formula & symmetry & system & theory & result \\
\hline
monoclinic La4O4Te3Br4 & P2, #3 & - & HSE06 & calculated least direct gap 2.16 eV \\
tetragonal Yb3Ga4Al5 & P4/mmm, #123 & compare: mixture & RPBE against the same mixture & energy in RPBE above the mixture of its competing phases 30 meV per atom \\
hexagonal CoRh & P-6m2, #187 & - & r2SCAN & formation energy 0.02 eV/atom \\
tetragonal Li11Sm2Rh3 & P4/mmm, #123 & - & r2SCAN & density 3.65 g/cm³; energy above competing phases 36 meV/atom; states at Fermi level 0.42 per eV per atom \\